crystal, theory, result
Fd-3m Si(110) on Ia-3 Sc2O3(110), r2SCAN+rVV10, work of separation W_sep 1.19 J/m2; shortest nearest-neighbour distance across the interface 1.70 angstrom; interface dipole 2.73 eV
tetragonal NbPd3(112)/hexagonal V2AlC(0001), r2SCAN+rVV10, work of separation W_sep 5.23 J/m2; shortest nearest-neighbour distance across the interface 2.71 angstrom; work function difference (film minus the substrate) -0.06 eV
Li(110)/aluminium diboride-structured ScB2(10−11), r2SCAN+rVV10, work of separation W_sep 1.92 J/m2; adhesion energy Wad (capped at twice the metal's surface energy) 1.10 J/m2; Young contact angle θY 0 °; interfacial separation 1.96 angstrom
orthorhombic Li2PdO2(001)/cubic BaO(100), r2SCAN+rVV10, work of separation W_sep 1.26 J/m2; shortest nearest-neighbour distance across the interface 1.91 angstrom; interface dipole 1.00 eV
Ag(111) on Ti-ended Ti2AlN(0001) (211 MAX structure), r2SCAN+rVV10, work of separation W_sep 3.40 J/m2; adhesion energy Wad (capped at twice the metal's surface energy) 2.48 J/m2; Young contact angle θY 0 °; interfacial separation 2.29 angstrom
I4/mmm MoSi2(001) on Pm-3m ThRh3(100), r2SCAN+rVV10, work of separation W_sep 5.46 J/m2; shortest nearest-neighbour distance across the interface 2.23 angstrom; work function difference (film minus the substrate) -0.23 eV
Ag(111)/Zr-terminated aluminium diboride-structured ZrB2(0001), r2SCAN+rVV10, work of separation W_sep 3.23 J/m2; adhesion energy Wad (capped at twice the metal's surface energy) 2.48 J/m2; Young contact angle θY 0 °; interfacial separation 2.58 angstrom
Ag(001)/B-terminated aluminium diboride-structured AlB2(10−14), r2SCAN+rVV10, work of separation W_sep 2.11 J/m2; adhesion energy Wad (capped at twice the metal's surface energy) 2.11 J/m2; Young contact angle θY 51 °; interfacial separation 1.62 angstrom
TaN(10-10) [P-6m2]/Cu3Au-type NbIr3(100), r2SCAN+rVV10, work of separation W_sep 3.49 J/m2; shortest nearest-neighbour distance across the interface 2.04 angstrom; work function difference (film minus the substrate) 0.43 eV
orthorhombic AlInN2(100) [wurtzite (11-20)]/tetragonal BaSrTi2O6(110) [perovskite (100)], r2SCAN+rVV10, work of separation W_sep 2.82 J/m2; shortest nearest-neighbour distance across the interface 1.99 angstrom; interface dipole -0.60 eV
cubic SiGe(110)/trigonal SrMg2Sb2(0001), r2SCAN+rVV10, work of separation W_sep 0.92 J/m2; shortest nearest-neighbour distance across the interface 2.52 angstrom; interface dipole 1.40 eV
Mn5Si3-type Y5Si3(0001)/pyrite-type PdAs2(111), r2SCAN+rVV10, work of separation W_sep 3.45 J/m2; shortest nearest-neighbour distance across the interface 2.45 angstrom; work function difference (film minus the substrate) -2.39 eV